According to DFT (r2SCAN), orthorhombic Sr₂IrO₃ (strontium iridium oxide) (Immm) has a calculated band gap of 0.00 eV.
At the DFT (PBEsol) level, Co8P8Te5Se3 (P1) shows a volume of 15.6 Å³/atom.
According to PET-OMat-S (machine-learned potential), monoclinic intermetallic Co₅PtAl₈ (P2/m) has a bulk modulus of 145 GPa.
According to DFT (PBEsol), an oxygen dopant on a nitrogen site (site 6 of 6) in monoclinic In₅GaN₆ (indium gallium nitride) (Cm) (dopant: O, 16.7%) has a calculated gap between filled and empty levels of 0.000 eV.
At the DFT (LDA) level, a neutral vacancy on the gold sublattice (site 1 of 2) in triclinic AuGaTe₂ (gold gallium telluride) (P1) (vs. pure elements, 32 atoms/cell) (remark: doubtful: it includes the strain energy of another functional's geometry) shows a formation energy of 0.48 eV.
At the hybrid DFT (HSE06) level, a (100)-oriented surface of orthorhombic Cs₂TlSb (cesium thallium antimonide) (Imm2) (d_slab = 11.5 Å) shows an electron affinity of 1.65 eV.
According to hybrid DFT (HSE06), orthorhombic HfZr₂TiO₈ (hafnium zirconium titanium oxide) (C222) has a volume of 13.4 Å³/atom.
According to DFT (PBEsol), a chromium dopant on a molybdenum site (site 1 of 2) in trigonal ZrV₃Mo₂N₆ (zirconium vanadium molybdenum nitride) (P3m1) (dopant: Cr, 16.7%) has a density of states within about 0.4 eV of the Fermi level of 0.511 states/eV per atom.
At the HSEsol level, the rhombohedral intermetallic Ag₄In (101̄1) surface (R3̄m) (d_slab = 5.1 Å) (remark: doubtful: it includes the strain energy of another functional's geometry) shows a surface energy of 0.81 J/m2.
According to DFT (r2SCAN), a gallium dopant on a copper site in tetragonal CuO (copper oxide) (P4₂/mmc) (1 of 16 replaced) has a lattice constant a of 2.898 Å, a lattice constant c of 5.153 Å, a mean distance from the doped site to its 4 nearest neighbours of 1.914 Å and a change in volume per atom of 0.832 %.
According to optB88-vdW, an indium dopant on a magnesium site in rhombohedral Mg₃Rh₃Ge (magnesium rhodium germanide) (R3̄m) (1 of 12 replaced) (remark: doubtful: it includes the strain energy of another functional's geometry) has a substitution energy of 0.35 eV.
According to DFT (r2SCAN), an aluminum dopant on a nickel site in orthorhombic NiF₂ (nickel fluoride) (Cmmm) (1 of 8 replaced) (remark: doubtful: the moment doesn't fit the electron count, so bands are partly filled on this k-mesh) has a net spin moment of the cell of 1.766 μB and a largest spin moment on one atom of 1.730 μB.
According to hybrid DFT (HSE06), a (010)-oriented surface of monoclinic CaMg₅Se₆ (calcium magnesium selenide) (C2/m) (d_slab = 5.9 Å) has a surface energy of 0.96 J/m2.
According to DFT (r2SCAN), a vanadium dopant on a titanium site in cubic Ti₂Ir₆B (titanium iridium boride) (Fm3̄m) (1 of 8 replaced) has a density of states within about 0.4 eV of the Fermi level of 0.456 states/eV per atom.
At the N12-SX level, the (110) surface of MgScGa (F-43m) (9.0 Å film) (remark: doubtful: it includes the strain energy of another functional's geometry) shows a surface energy of 1.21 J/m2.
At the DFT (PBEsol) level, a (11-20) film of IrRhNi2Al4 (about 8 Å thick ({110} on the underlying cubic axes), with Ag for the outermost Al) shows a mean distance to the nearest neighbour of 2.469 Å, a height between the outermost atoms of 7.053 Å and a distance from a replaced site to the nearest atom of the rest of the film of 2.584 Å.
According to rev-vdW-DF2, a bismuth dopant on a tin site (next to 4 Ge) in trigonal SnSiGe₂ (P3m1) (dopant: Bi, 12.5%) has a density of states within about 0.4 eV of the Fermi level of 0.186 states/eV per atom.
According to optB88-vdW, a (100)-oriented surface of tetragonal Hf₂PdGe₂ (hafnium palladium germanide) (P4/mbm) (d_slab = 9.8 Å) (remark: doubtful: it includes the strain energy of another functional's geometry) has a surface energy of 1.79 J/m2.
At the DFT (r2SCAN) level, tetragonal intermetallic FePtPd₂ (P4/mmm) shows a density of states within about 0.4 eV of the Fermi level of 0.750 states/eV per atom, a spin polarisation near the Fermi level of -41.08 % and a largest spin moment on one atom of 3.514 μB.
At the DFT (PBEsol) level, an antimony dopant on a silicon site in cubic LiNi₂Si (lithium nickel silicide) (Fm3̄m) (1 of 8 replaced) shows a density of states within about 0.4 eV of the Fermi level of 0.551 states/eV per atom.
According to optB88-vdW, monoclinic HfZrS₂Se₂ (Pm) has a hole mass (harmonic mean over directions) of 0.310 m_e.
At the DFT (PBEsol) level, a (110)-oriented film of Sr₂PdCuAs₄ (strontium palladium copper arsenide) (thickness ≈ 8 Å, indices referred to the ordered cell, Pt substituted for the outermost Pd) shows a density of states within about 0.2 eV of the Fermi level of 0.452 states/eV per atom.
According to optB88-vdW, monoclinic Ti₂IrGe₂ (titanium iridium germanide) (C2/m) has a density of states within about 0.4 eV of the Fermi level of 0.649 states/eV per atom.
According to BEEF-vdW, tetragonal intermetallic Y₅RuIn₄ (P4/mmm) has a density of states within about 0.4 eV of the Fermi level of 0.615 states/eV per atom.
According to DFT (PBEsol), the tetragonal intermetallic AuAg₅ (101) surface (P4/mmm) (d_slab = 11.2 Å) (remark: doubtful) has a density of states within about 0.2 eV of the Fermi level of 0.260 states/eV per atom.
According to DFT (r2SCAN), the hexagonal NaGeP (112̄0) surface (P6₃mc) (d_slab = 7.2 Å) has an electron affinity of 3.06 eV.
At the N12 level, YAg2Al2 (P4/nmm) shows a density of states within about 0.2 eV of the Fermi level of 0.541 states/eV per atom.
According to DFT (r2SCAN), an iodine dopant on a selenium site (next to 1 Sn and 2 V) in monoclinic VSnS₂Se₂ (Cm) (1 of 12 replaced) (remark: doubtful: it includes the strain energy of another functional's geometry) has a substitution energy of -0.97 eV.
According to OFR2, a germanium dopant on an aluminum site in orthorhombic intermetallic Ti₃Cu₄Al (Pmm2) (1 of 4 replaced) (remark: doubtful: it includes the strain energy of another functional's geometry) has a substitution energy of 0.12 eV.
At the DFT (r2SCAN) level, the rhombohedral intermetallic BaPb₃ (0001) surface (R3̄m) (d_slab = 14.3 Å) (remark: doubtful) shows a density of states within about 0.2 eV of the Fermi level of 0.480 states/eV per atom.
At the DFT (r2SCAN) level, a neutral vacancy on the gallium sublattice (site 3 of 3) in tetragonal intermetallic Y₂PtGa₈ (P4/mmm) (vs. pure elements, 33 atoms/cell) (remark: doubtful) shows a formation energy of 0.59 eV.
According to DFT (r2SCAN), a (100)-oriented surface of tetragonal Zr₂Ge (zirconium germanide) (P4/nmm) (d_slab = 9.8 Å) has a density of states within about 0.2 eV of the Fermi level of 1.072 states/eV per atom.